First-principles data

Ag2Au3O10Sc5 (space group #63), point defect N_O | the study of a defect (r²SCAN, against HSE06's band edges, with one trapped carrier's self-interaction removed) | defect's formation energy in mid-gap, under the growth that favours it: 4.24 eV
BaHKO2 (space group #63) | r²SCAN+rVV10 | magnetic moment: 0.00 μB per atom